When Fe4CoNi3 (space group P4mm, tetragonal) ((100)-plane biaxial strain: +2%) is calculated with LAK, the density of states within about 0.2 eV of the Fermi energy is 0.681 states/eV per atom, the spin polarization ratio near the Fermi energy is -65.72 % and the maximum site-projected spin moment is 2.921 μ_B.
When Nb5WCo4 (space group P4/mmm, tetragonal) (+0.75% [001] uniaxial strain) is calculated with DFT (r2SCAN), the density of states within about 0.2 eV of the Fermi energy is 1.077 states/eV per atom, the elastic strain energy is 0.767 meV per atom and the uniaxial stress σ (positive in tension) is 1.867 GPa.